| Formula | Symmetry | Case | Functional | (V − V0)/V0 [%] |
|---|---|---|---|---|
| HfNb3N4 | R-3m | at 2 GPa | GGA-PBEsol | -0.615 |
| NbAgLi₂O₄ | P6̄m2, No. 187 | at 4 GPa | GGA-PBEsol | -5.903 |
| WLuAs₃ | R3̄c, No. 167 | at 4 GPa | GGA-PBEsol | -3.696 |
| AlBiTi₂O₆ | P4/mmm, No. 123 | at 7.5 GPa | r²SCAN | -3.606 |
| Ni₃FeSi₂ | P3̄m1, No. 164 | at 6 GPa | GGA-PBE | -2.834 |
| ScCdInO4 | R3m | at 10 GPa | GGA-PBEsol | -5.802 |
| strontium aluminum tantalate | P4/mmm, No. 123 | at 8 GPa | r²SCAN | -3.866 |
| ilmenite magnesium titanate | - | at 5 GPa | GGA-PBEsol | -2.697 |